| compound | case | functional | remark | core-level N 1s binding-energy shift (relative to N bonded to 2 C and Hf in gaseous Hf(NMe2)4) [eV] |
|---|---|---|---|---|
| clean (10-10) surface of β-Si3N4 | N atom (in C2H6N; bonded to 2 C, and to Si of the surface) of reacted Hf(NMe2)4 (split into C6H17HfN3 (on N and Si), H (on N) and C2H6N (on Si)), surface concentration Γ = 0.76 nm⁻² | PBEsol ΔSCF on r2SCAN+rVV10 geometries | not checked against measurements; other products may be lower | 1.65 |
| hydroxylated anatase TiO2(001) at a terminal OH coverage of 4.7 nm⁻² | N atom (bonded to 2 C and Hf, and to Ti of the surface; one of 2 alike) of intact adsorbed Hf(NMe2)4, surface concentration Γ = 0.78 nm⁻² | HSE06 ΔSCF on r2SCAN+rVV10 geometries | not checked against measurements; the real surface's full reconstruction is left out; at best metastable, as a reacted form is lower | 0.50 |